{"formula": "amorphous (TiO2)0.13(TeO2)0.87", "xc": "r2SCAN+rVV10", "remark": "a learned potential made the glass", "harmonic heat capacity (100 K) [J/(g K)]": 0.188, "harmonic heat capacity (150 K) [J/(g K)]": 0.263, "harmonic heat capacity (200 K) [J/(g K)]": 0.319, "harmonic heat capacity (250 K) [J/(g K)]": 0.361, "harmonic heat capacity (300 K) [J/(g K)]": 0.391, "harmonic heat capacity (400 K) [J/(g K)]": 0.430}
{"formula": "amorphous Co88Zr12", "xc": "r²SCAN", "remark": "a learned potential made the glass", "harmonic heat capacity (500 K) [J/(g K)]": 0.387, "harmonic heat capacity (600 K) [J/(g K)]": 0.390}